r²SCAN (VASP) predicts that helium interstitial at a coherent twin boundary (CTB) lying on (111) in gallium monophosphide (GaP) (F-43m, no. 216) (ortho-twin, in the 0 charge state) has a QTAIM charge of He at the energetically most favorable site in the fault of -0.1 e, a d_min(He–Ga) at the minimum-energy site in the fault of 2.517 Å, a QTAIM charge of He at a site remote from the fault of -0.1 e, a shortest nearest-neighbour distance d(He–Ga) at a site remote from the fault of 2.414 Å and a relaxation volume Ω_rel in the bulk-like region distant from the fault of 3.7 Å³.
TASK on r²SCAN geometries gives GaSb (F-43m) with Si on 3.12% of the Sb sites (5.5×10²⁰ cm⁻³) (periodic array of neutral dopants, at the undoped r2SCAN+rVV10 lattice, no spin-orbit coupling) (remark: the same calculation in HSE06 missed its lab check) a BM shift (undoped host, RBA, same hole density p) of 0.504 eV, a hole optical mass from rigid-band filling of the pure host to the same carrier concentration of 0.306 m_0 and a rigid-band unscreened plasma energy of the pristine host at equal hole density of 1.57 eV.